Simulation summary

monoclinic HfO2 (P21/c), Sn on Hf's site next to Y on Hf's site, charge 0, spin 1/2, about C1 symmetry, nucleus: Hf with 7 O at 2.03 to 2.20 Å, 2.2 Å from the atom with the most spin | HSE06 (remark: the isotropic part lacks core polarization) | isotropic ¹⁷⁷Hf hyperfine coupling a -10.3 MHz | axial ¹⁷⁷Hf hyperfine coupling b (A∥ = a + 2b) -0.51 MHz